{"formula": "TiTa2C2", "sg": "C2/c", "case": "(110) surface, 8.8 Å film", "xc": "PET-OMAD-S (machine-learned potential)", "surface energy γ [J/m²]": 3.72}
{"formula": "(110) CoRuZrSc surface", "sg": "P4mm", "case": "9.0 Å thick", "xc": "PBEsol", "surface energy γ [J/m²]": 2.13}
{"formula": "(101) Sn₄AuNi surface", "sg": "P4/mmm", "case": "11.2 Å thick", "xc": "BEEF-vdW", "remark": "doubtful: it includes the strain energy of another functional's geometry", "surface energy γ [J/m²]": 0.38}
{"formula": "(010) Ga₂CuAsSe₂ surface", "sg": "Cmc2₁", "case": "3.4 Å thick", "xc": "PBEsol+D3", "remark": "doubtful: it includes the strain energy of another functional's geometry", "surface energy γ [J/m²]": 0.51}
{"formula": "Rh5InAl4", "sg": "P4/mmm", "case": "(110) surface, 8.4 Å film", "xc": "optB86b-vdW", "remark": "doubtful: it includes the strain energy of another functional's geometry", "surface energy γ [J/m²]": 2.06}
{"formula": "(110) InZnPt surface", "sg": "F4̄3m", "case": "10.9 Å thick", "xc": "HSE06", "remark": "doubtful: it includes the strain energy of another functional's geometry", "surface energy γ [J/m²]": 0.94}
{"formula": "ScO2", "sg": "C2/m", "case": "(010) surface, 10.1 Å film", "xc": "r2SCAN", "surface energy γ [J/m²]": 1.56}
{"formula": "TiPdNiAl", "sg": "F-43m", "case": "(110) surface, 6.4 Å film", "xc": "r2SCAN", "surface energy γ [J/m²]": 1.70}
{"formula": "(110) Zn₂AuMg₃ surface", "sg": "P4/mmm", "case": "4.7 Å thick", "xc": "BEEF-vdW", "surface energy γ [J/m²]": 0.73}
{"formula": "(100) Pd₂SrP₄ surface", "sg": "I4/mmm", "case": "6.9 Å thick", "xc": "HSE06", "remark": "doubtful: it includes the strain energy of another functional's geometry", "surface energy γ [J/m²]": 0.51}
{"formula": "(100) TaTi surface", "sg": "P4/nmm", "case": "14.7 Å thick", "xc": "HSE06", "remark": "doubtful: it includes the strain energy of another functional's geometry", "surface energy γ [J/m²]": 2.02}
{"formula": "(101̄1) Ni₆HfGe₆ surface", "sg": "P6/mmm", "case": "3.8 Å thick", "xc": "PBEsol", "surface energy γ [J/m²]": 1.53}
{"formula": "(110) Ni₅Fe surface", "sg": "P4/mmm", "case": "10.4 Å thick", "xc": "HSE06", "remark": "doubtful: it includes the strain energy of another functional's geometry", "surface energy γ [J/m²]": 1.61}
{"formula": "Ru2RhAl3", "sg": "P4/mmm", "case": "(110) surface, 4.2 Å film", "xc": "r2SCAN", "surface energy γ [J/m²]": 2.50}
{"formula": "(311) L12 Ni₃Ge surface", "case": "6.4 Å thick", "xc": "BEEF-vdW", "remark": "doubtful: it includes the strain energy of another functional's geometry", "surface energy γ [J/m²]": 1.98}
{"formula": "(112̄0) Au₂MgCa surface", "sg": "R3̄m", "case": "7.0 Å thick", "xc": "PBEsol", "surface energy γ [J/m²]": 0.86}
{"formula": "Li2CaI4", "sg": "C2/m", "case": "(110) surface, 8.6 Å film", "xc": "r2SCAN", "surface energy γ [J/m²]": 0.19}
{"formula": "(010) Sn₂Pt surface", "sg": "P2₁/c", "case": "6.6 Å thick", "xc": "r2SCAN", "surface energy γ [J/m²]": 0.82}
{"formula": "(112̄0) Al₃Cu₄ surface", "sg": "R3m", "case": "5.4 Å thick", "xc": "HISS", "remark": "doubtful: it includes the strain energy of another functional's geometry", "surface energy γ [J/m²]": 1.24}
{"formula": "(110) NiIrSi surface", "sg": "F4̄3m", "case": "15.4 Å thick", "xc": "r2SCAN", "surface energy γ [J/m²]": 2.24}
{"formula": "(101̄0) V₂Nb₄C₃ surface", "sg": "P31m", "case": "18.2 Å thick", "xc": "PBEsol", "surface energy γ [J/m²]": 3.28}
{"formula": "(010) Cd₂SSe surface", "sg": "Pmmn", "case": "11.0 Å thick", "xc": "PET-OMAD-S (machine-learned potential)", "surface energy γ [J/m²]": 0.31}
{"formula": "(112̄0) Al₂AgAu₂La surface", "sg": "P3̄m1", "case": "11.0 Å thick", "xc": "r²SCAN+SOC", "remark": "doubtful: it includes the strain energy of another functional's geometry", "surface energy γ [J/m²]": 1.15}
{"formula": "(101̄0) AlK₂F₆ surface", "sg": "P3̄m1", "case": "9.7 Å thick", "xc": "SG4", "remark": "doubtful: it includes the strain energy of another functional's geometry", "surface energy γ [J/m²]": 0.17}